formula  symmetry  case  functional  result
BiO4Sc  Cmmm, orthorhombic  (010) plane strained biaxially by -0.5%  DFT (r2SCAN)  volume 12.9 A^3/atom
CoIn3Pd4  P2/m, monoclinic  (001) plane strained biaxially by -0.8%  hybrid DFT (HSE06)  density of states within about 0.4 eV of the Fermi energy 0.275 states/eV per atom; max. atomic spin moment m_s 1.993 Bohr magnetons